Calculated properties

Br-adsorbed InP(110) (θ = 4.1 Br/nm², initially adsorbate-free surface), removal of one surface atom as PBr3(g), 1.47 nm² cell / HSE06//r2SCAN+rVV10 (remark: not checked against measurements; a rebuilt layer, which a real surface needn't reach; an upper bound) / lowest-energy removal cost among the sites examined, any ligands taken off the surface: 5.55 eV
Q³ α-cristobalite SiO2(101) surface (4.9 SiOH nm⁻²), band of the Zn-C stretch of CH2 bonded to C and Zn (one mode per cell) at the reacting site after the step O-SiMe3* + ZnEt2 → O-ZnEt* + SiMe3Et (earlier: SiMe3(NMe2) binds at O-H and loses NMe2 as HNMe2), 1.6 nm² cell / PBEsol (remark: such values missed their lab check in r2SCAN+rVV10; the product may have lower forms; less sure, as it couples to atoms that were held) / harmonic normal-mode frequency: 510 cm^-1
amorphous mixed oxide of indium, gallium and zinc in the atomic proportions 3:1:1, O atom (neighbours Ga at 1.84 Å (which has 4 O), Zn at 2.04 Å (5 O), Zn at 2.17 Å (4 O), In at 2.22 Å (4 O); 2.71 Å from the defect) at an O vacancy (charge 0; the missing O was bonded to 2 In and 2 Zn; nearest metals In at 1.6 Å, In at 1.8 Å, Zn at 2.3 Å, Zn at 2.5 Å and Zn at 3.2 Å) / HSE06 on r2SCAN geometries (remark: such values missed their lab check; a learned potential made the glass; includes a lasting rearrangement of the glass) / ¹⁷O quadrupole coupling constant (C_Q): -4.97 MHz / asymmetry parameter of the nuclear quadrupole interaction: 0.73
clean Ru(0001), band of the antisymmetric C-H stretch of CH3 bonded to N (2 modes per cell) at the reacting site before the step NMe2* → MeN=CH2* + H* (earlier: NMe2 is adsorbed alone), 1.0 nm² cell / r2SCAN+rVV10 (remark: such values missed their lab check in r2SCAN+rVV10) / intensity-weighted band center in the harmonic approximation: 3036 cm^-1 / band position with Morse anharmonic correction: 2871 cm^-1 / ω_harm (D in place of H): 2251 cm^-1
gaseous Rh(MeCp)(C4H6), name: (butadiene)(methylcyclopentadienyl)rhodium / binary-encounter-Bethe (BEB) theory on G0W0 levels//ωB97X-D3(BJ) (remark: not checked against measurements) / 8 eV total electron ionisation (EI) cross-section: 0.201 Å² / 10 eV total electron ionisation (EI) cross-section: 1.59 Å² / 12 eV total electron ionisation (EI) cross-section: 3.58 Å² / 15 eV total electron ionisation (EI) cross-section: 7.42 Å² / 20 eV total electron ionisation (EI) cross-section: 14.5 Å² / 30 eV total electron ionisation (EI) cross-section: 24.5 Å²
CoSi2 (Fm-3m), interstitial O, having pushed one Co off its site / RPBE (remark: not checked against measurements) / ΔEf relative to the most stable O site (Co-rich limit set by E_f = 0 for a native defect): 0.00 eV / ΔEf relative to the most stable O site (Si-rich limit set by E_f = 0 for a native defect): 0.66 eV / E_f − E_f,min for O sites at mid-range chemical potentials: 0.21 eV
gas-phase dissociation GaH2(hmds)⁻ → GaH2⁻ + hmds, hmds: bis(trimethylsilyl)amido / ωB97M-V//ωB97X-D3(BJ) (remark: not checked against measurements) / D(0 K): 3.34 eV
Si2H6(ads) → SiH3SiH2(ads) + H(ads) on Me-amd-precovered (2.5 nm⁻²) Rh(111), 1.57 nm² cell, Me-amd: N,N'-dimethylacetamidinate / optB88-vdW//rev-vdW-DF2 (remark: the same calculation in rev-vdW-DF2 missed its lab check on clean surfaces' barriers; it may split as it lands; the saddle has no imaginary mode on a rigid slab; the saddle is mainly another motion than the bond's breaking; further bonds break past the saddle) / transition-state energy relative to the adsorbed reactant: 0.20 eV
O-vacancy defect with H and F added, near the a-HfO2/a-SiO2 heterointerface, 0.3 Å into the amorphous HfO2 from interface 1 / HSE06 (remark: one site in one model) / total spin moment in charge state +2: 0.00 μ_B
Mo at the Ir Σ3 (112)[1-10] symmetric tilt GB (fcc), substituting for Ir 1.4 Å from the boundary plane, one solute atom per 0.72 nm² / r²SCAN (remark: this method missed its lab check) / solute segregation energy, referenced to a substitutional site in bulk Ir (negative values favour segregation): 0.17 eV
the aqueous cleavage of the Ga-P bond of Ga(OH)2(H2O)-PH2 (a cluster model of GaP) by HCl, 3 further explicit waters, etchant at 1 mol/L, its parts already together, a path on which the metal first binds the new group / ωB97M-V/SMD//B3LYP-D4 (remark: this method missed its lab check; includes the metal's uptake of water; the metal may hold too few waters) / product-complex free energy at 25 °C, referenced to the free reactants: -46.7 kJ/mol
4H-SiC(0001), with one H on each top Si atom, etch step (*C)3Si• + ClF3(g) → (*C)3SiF + ClF2(g) (the dangling bond taking F from ClF3), 0.98 nm² cell / HSE06-D3(BJ)//r2SCAN+rVV10 (remark: not checked against measurements; a state is metallic, and so sensitive to the k-mesh; its electronic state is in doubt; on the hexagonally stacked one of this polytype's two terraces) / energy of reaction from infinitely separated reactants to surface-bound products prior to desorption: -4.60 eV